First-principles data

amorphous AlSiTaOx (Al:Si:Ta = 60:23:17)
functional: r2SCAN+rVV10
remark: a learned potential made the glass
harmonic heat capacity at 100 K: 0.186 J g⁻¹ K⁻¹
harmonic heat capacity at 150 K: 0.303 J g⁻¹ K⁻¹
harmonic heat capacity at 200 K: 0.403 J g⁻¹ K⁻¹
harmonic heat capacity at 250 K: 0.485 J g⁻¹ K⁻¹
harmonic heat capacity at 300 K: 0.550 J g⁻¹ K⁻¹
harmonic heat capacity at 400 K: 0.643 J g⁻¹ K⁻¹

amorphous Zr50Nb29Ta21
functional: r²SCAN
remark: a learned potential made the glass; some cells are partly ordered
harmonic heat capacity at 500 K: 0.222 J g⁻¹ K⁻¹
harmonic heat capacity at 600 K: 0.223 J g⁻¹ K⁻¹

amorphous HfZrMgOx (Hf:Zr:Mg = 64:24:12)
functional: r2SCAN+rVV10
remark: a learned potential made the glass
harmonic heat capacity at 100 K: 0.130 J g⁻¹ K⁻¹
harmonic heat capacity at 150 K: 0.198 J g⁻¹ K⁻¹
harmonic heat capacity at 200 K: 0.252 J g⁻¹ K⁻¹
harmonic heat capacity at 250 K: 0.292 J g⁻¹ K⁻¹
harmonic heat capacity at 300 K: 0.321 J g⁻¹ K⁻¹
harmonic heat capacity at 400 K: 0.359 J g⁻¹ K⁻¹

amorphous Ge46Se49Te5
functional: r2SCAN+rVV10
remark: a learned potential made the glass
harmonic heat capacity at 500 K: 0.312 J g⁻¹ K⁻¹
harmonic heat capacity at 600 K: 0.314 J g⁻¹ K⁻¹

amorphous Ta–Zr–N (61 at.% Ta, 26 at.% Zr and 13 at.% N)
functional: r²SCAN
remark: a learned potential made the glass; some cells are partly ordered
harmonic heat capacity at 500 K: 0.178 J g⁻¹ K⁻¹
harmonic heat capacity at 600 K: 0.179 J g⁻¹ K⁻¹

amorphous Fe–Nb–B (82 at.% Fe, 5 at.% Nb and 13 at.% B)
functional: r²SCAN
remark: a learned potential made the glass; some cells are partly ordered
harmonic heat capacity at 100 K: 0.232 J g⁻¹ K⁻¹
harmonic heat capacity at 150 K: 0.323 J g⁻¹ K⁻¹
harmonic heat capacity at 200 K: 0.375 J g⁻¹ K⁻¹
harmonic heat capacity at 250 K: 0.406 J g⁻¹ K⁻¹
harmonic heat capacity at 300 K: 0.426 J g⁻¹ K⁻¹
harmonic heat capacity at 400 K: 0.448 J g⁻¹ K⁻¹

amorphous gallium tin indium oxide (Ga0.4Sn0.4In0.2O1.7)
functional: r2SCAN+rVV10
remark: a learned potential made the glass
harmonic heat capacity at 500 K: 0.479 J g⁻¹ K⁻¹
harmonic heat capacity at 600 K: 0.495 J g⁻¹ K⁻¹

amorphous LaTaAlHfOx (La:Ta:Al:Hf = 53:27:15:5)
functional: r2SCAN+rVV10
remark: a learned potential made the glass
harmonic heat capacity at 100 K: 0.155 J g⁻¹ K⁻¹
harmonic heat capacity at 150 K: 0.220 J g⁻¹ K⁻¹
harmonic heat capacity at 200 K: 0.269 J g⁻¹ K⁻¹
harmonic heat capacity at 250 K: 0.305 J g⁻¹ K⁻¹
harmonic heat capacity at 300 K: 0.330 J g⁻¹ K⁻¹
harmonic heat capacity at 400 K: 0.364 J g⁻¹ K⁻¹

amorphous Fe–Ni–Si–B (68 at.% Fe, 14 at.% Ni, 2 at.% Si and 16 at.% B)
functional: r²SCAN
remark: a learned potential made the glass
harmonic heat capacity at 100 K: 0.234 J g⁻¹ K⁻¹
harmonic heat capacity at 150 K: 0.333 J g⁻¹ K⁻¹
harmonic heat capacity at 200 K: 0.390 J g⁻¹ K⁻¹
harmonic heat capacity at 250 K: 0.426 J g⁻¹ K⁻¹
harmonic heat capacity at 300 K: 0.448 J g⁻¹ K⁻¹
harmonic heat capacity at 400 K: 0.474 J g⁻¹ K⁻¹

amorphous Ge–As–Se (13 at.% Ge, 15 at.% As and 72 at.% Se)
functional: r2SCAN+rVV10
remark: a learned potential made the glass
harmonic heat capacity at 100 K: 0.221 J g⁻¹ K⁻¹
harmonic heat capacity at 150 K: 0.264 J g⁻¹ K⁻¹
harmonic heat capacity at 200 K: 0.286 J g⁻¹ K⁻¹
harmonic heat capacity at 250 K: 0.298 J g⁻¹ K⁻¹
harmonic heat capacity at 300 K: 0.304 J g⁻¹ K⁻¹
harmonic heat capacity at 400 K: 0.312 J g⁻¹ K⁻¹

amorphous Co71P21Mo8
functional: r²SCAN
remark: a learned potential made the glass
harmonic heat capacity at 100 K: 0.224 J g⁻¹ K⁻¹
harmonic heat capacity at 150 K: 0.309 J g⁻¹ K⁻¹
harmonic heat capacity at 200 K: 0.357 J g⁻¹ K⁻¹
harmonic heat capacity at 250 K: 0.384 J g⁻¹ K⁻¹
harmonic heat capacity at 300 K: 0.401 J g⁻¹ K⁻¹
harmonic heat capacity at 400 K: 0.419 J g⁻¹ K⁻¹

amorphous SiBC (atomic ratio Si:B:C = 62:30:8, density 2.505 g/cm³)
functional: r2SCAN+rVV10
remark: a learned potential made the glass
harmonic heat capacity at 500 K: 0.999 J g⁻¹ K⁻¹
harmonic heat capacity at 600 K: 1.04 J g⁻¹ K⁻¹

amorphous In-Sn-O (cation ratio In:Sn = 78:22)
functional: r2SCAN+rVV10
remark: a learned potential made the glass
harmonic heat capacity at 500 K: 0.418 J g⁻¹ K⁻¹
harmonic heat capacity at 600 K: 0.430 J g⁻¹ K⁻¹

amorphous BaO-Bi2O3-SiO2 (28.7 mol% BaO and 27.9 mol% Bi2O3, balance SiO2)
functional: r2SCAN+rVV10
remark: a learned potential made the glass
harmonic heat capacity at 100 K: 0.161 J g⁻¹ K⁻¹
harmonic heat capacity at 150 K: 0.214 J g⁻¹ K⁻¹
harmonic heat capacity at 200 K: 0.254 J g⁻¹ K⁻¹
harmonic heat capacity at 250 K: 0.284 J g⁻¹ K⁻¹
harmonic heat capacity at 300 K: 0.307 J g⁻¹ K⁻¹
harmonic heat capacity at 400 K: 0.339 J g⁻¹ K⁻¹

amorphous Si-Zr-O-N (cation ratio Si:Zr = 86:14, N/(N+O) = 0.56)
functional: r2SCAN+rVV10
remark: a learned potential made the glass
harmonic heat capacity at 100 K: 0.187 J g⁻¹ K⁻¹
harmonic heat capacity at 150 K: 0.320 J g⁻¹ K⁻¹
harmonic heat capacity at 200 K: 0.438 J g⁻¹ K⁻¹
harmonic heat capacity at 250 K: 0.539 J g⁻¹ K⁻¹
harmonic heat capacity at 300 K: 0.625 J g⁻¹ K⁻¹
harmonic heat capacity at 400 K: 0.752 J g⁻¹ K⁻¹

amorphous Fe–Ta–P (64 at.% Fe, 16 at.% Ta and 20 at.% P)
functional: r²SCAN
remark: a learned potential made the glass
harmonic heat capacity at 500 K: 0.339 J g⁻¹ K⁻¹
harmonic heat capacity at 600 K: 0.343 J g⁻¹ K⁻¹